compound, symmetry, case, method, remark, result
Sb2S2Se, R-3m, -, DFT (LDA), -, atomic volume 23.7 Å^3/atom
TaS2, R-3m, "-2.4% uniaxial strain along [1-100], other dimensions held", r²SCAN+D3(BJ), -, lowest optical-branch frequency at the BZ center (negative for an imaginary mode) 227.4 1/cm
Ta3Ti5, "P4/mmm, no. 123", -, DFT-HSE06, -, ΔHf 0.16 eV per atom
Mg4CdO5, "C2/m, no. 12", -, DFT-PBEsol, -, atomic volume 10.1 Å^3/atom
Rh3Cu6InSn2, "C2/m, no. 12", +4.5% shear strain between [010] and [100], DFT-HSE06, -, calculated band-gap energy 0.00 eV
Ta2HfC3, Immm, -, MACE-MPA-0 (machine-learned potential), -, G_Hill 231.2 GPa; Hill Young's modulus EH 568.7 GPa; ν_VRH 0.230; longitudinal sound velocity vl (polycrystalline) 6.904 km/s; transverse wave speed cT in a polycrystalline solid 4.088 km/s; elastic-constant Debye temperature TD 596.7 K
Ti2Ru6B, Fm-3m, -, DFT-HSE06, -, lowest optical-branch frequency at the BZ center (negative for an imaginary mode) 76.70 1/cm
VTaSi, "P4/nmm, no. 129", -, PBEsol+DMFT, -, calculated band-gap energy 0.00 eV
ScTiO, "P4/nmm, no. 129", -, vdW-DF3-opt2, -, atomic volume 13.1 Å^3/atom
Sc2Mn2Ni3Ru, "Fmmm, no. 69", -, DFT-r2SCAN, -, mean density of states in a window of roughly ±0.2 eV centred on EF 0.389 states/eV per atom; spin polarization around the Fermi energy -14.87 %; largest single-site spin moment (m_max) 3.936 μB
Hf4InGeN2, "P-6m2, no. 187", -, PET-OMat-S (machine-learned potential), -, lowest optical-branch frequency at the BZ center (negative for an imaginary mode) 53.68 1/cm
AgPt, P4/mmm, 3 + 3 superlattice, HSEsol+SOC, -, calculated band-gap energy 0.00 eV
HfVS2Se2, "C2/m, no. 12", -, HISS, -, calculated band-gap energy 0.00 eV
W3Rh5, "Amm2, no. 38", -, DFT-r2SCAN, without LO-TO splitting, highest optical phonon frequency at Γ 246 1/cm
Fr2AsOClF4, "I4mm, no. 107", -, DFT-r2SCAN, -, average ε∞ 2.293; mean long-wavelength refractive index 1.514; ne − no 0.021
Zr3HfCN3, "I4mm, no. 107", -, DFT-r2SCAN, -, atomic volume 12.2 Å^3/atom
LaBi2O4Br, "P4/mmm, no. 123", -1.6% uniaxial strain along [100], DFT-r2SCAN, -, E_strain 1.759 meV/atom; stress along the uniaxial loading direction (positive for tension) -1.885 GPa
Co3ZnC, Pm-3m, -, DFT-PBEsol, -, total magnetic moment per atom 0.20 μB per atom
Cs2AsF5, "I4mm, no. 107", -, DFT-HSE06, without LO-TO splitting, highest optical phonon frequency at Γ 618 1/cm
Fr3ScF6, I4/m, -, DFT-PBEsol, -, calculated direct band gap 5.894 eV
Cd2SnGeP4, "I-4, no. 82", -, DFT (LDA), doubtful: it includes the strain energy of another functional's geometry, ΔHf -0.08 eV per atom
CsMgTlF4, "I4mm, no. 107", -, GW (G0W0@PBEsol), -, calculated band-gap energy 6.65 eV
Pb3GeSSe3, "Cm, no. 8", -, DFT-PBEsol, -, ΔHf -0.45 eV per atom
CoPdCu, Imm2, -, PBEsol+SOC, -, mean density of states in a window of roughly ±0.2 eV centred on EF 1.198 states/eV per atom; largest single-site spin moment (m_max) 1.807 μB; maximum magnitude of the site-projected orbital moment 0.099 μB
HfInSn, "Cmcm, no. 63", -, SevenNet-0 (machine-learned potential), -, ΔHf -0.18 eV per atom
Ta2NbAsP2, "Amm2, no. 38", -2% uniaxial strain along [001], MACE-MPA-0 (machine-learned potential), without LO-TO splitting, highest optical phonon frequency at Γ 301 1/cm
NaCu2PSe3S, "Cm, no. 8", -, DFT-PBEsol, doubtful, average ε∞ 9.363; mean long-wavelength refractive index 3.060
ScHfRh2, "Fm-3m, no. 225", -, PBEsol+DMFT, -, largest long-lived d-shell local moment in the paramagnetic state 0.065 μB; highest instantaneous on-site magnetic moment of the d electrons 1.207 μB; mass enhancement m*/m 1.065
Ti2Ge, I4/mmm, -, DFT (LDA), -, atomic volume 15.2 Å^3/atom
Pb3Zn3Se5Te, P3m1, -, PET-OMAD-S (machine-learned potential), without LO-TO splitting, highest optical phonon frequency at Γ 210 1/cm
LuRhF6, "R-3, no. 148", -, SevenNet-0 (machine-learned potential), without LO-TO splitting, highest optical phonon frequency at Γ 562 1/cm
CdHg3S3Se, "R3m, no. 160", -, DFT-PBEsol, -, lowest optical-branch frequency at the BZ center (negative for an imaginary mode) 19.58 1/cm